First-principles data

Within r2SCAN, BaAg4Se3 (space group Cmcm) is found to have a compression modulus of 48 GPa.
LaPd3Ga9 (space group C2/m) was studied in r2SCAN, where its ε′(633 nm) equals -12 and its imaginary dielectric function ε2(633 nm) equals 29.
Within r2SCAN, Fe3Co (space group Pmma) is found to have an atomic volume of 11 A^3/atom.
Within r2SCAN, Mo3Cr5 (space group Cmmm) is found to have a reflectivity at 450 nm of 60 %, a reflectivity at 550 nm of 59 %, a reflectivity at 633 nm of 58 % and a reflectivity at 650 nm of 59 %.
C17H18Br2N2O (space group C2/c) was studied in r2SCAN+rVV10, where its electron effective mass mn* (density of states) equals 2.8 m₀, its 300 K effective density of conduction-band states NC equals 1.2e+20 cm⁻³, its energy of the next conduction band above the lowest one equals 0.00 eV, its mh equals 7.0 m₀, its mh* (DOS) equals 9.2 m₀ and its effective density of states in the valence band at 300 K equals 7e+20 cm⁻³.
Within r2SCAN+U+rVV10, AgMnBrCl6 (space group C2) is found to have a theoretical minimum vertical gap between the valence and conduction bands of 0.30 eV.
CaAcPH2 (space group Cmcm) was studied in r2SCAN, where its hole effective mass along [001] equals 0.15 m₀, its m*h,a equals 0.92 m₀ and its b-axis hole effective mass equals 1.0 m₀.
La3Pt2Si2N3 (space group I4/mmm) was studied in r2SCAN, where its N_5d(EF) of La in states/(eV·La atom) equals 0.52, its N_4f(EF) of La in states/(eV·La atom) equals 0.088, its N_5d(EF) of Pt in states/(eV·Pt atom) equals 0.44, its N_3p(EF) of Si in states/(eV·Si atom) equals 0.26 and its N_2p(EF) of N in states/(eV·N atom) equals 0.076.